Calculated properties

With transition-state theory on ωB97M-V//r2SCAN+rVV10, we obtain for the reaction PH3(g) + H* → PH2* + H2(g) (exchange with a surface group; the two bonds swap partners) at a surface Si atom on H-covered Si(001)-2×1, strained by +3.0% in its plane (2.51 nm² cell) (remark: not checked against measurements) a base-10 logarithm of the rate constant (s⁻¹) at 800 °C, with the adsorbed state as the initial state of 0.1.